Computed values

[revPBE] rhombohedral B₄C: ΔE_f = -0.03 eV/atom [lab value: formation enthalpy -71.1 kJ/mol (298.15 K)]
[BEEF-vdW] A15 Mo3Al in Pm-3n: ΔE_f = -0.24 eV/atom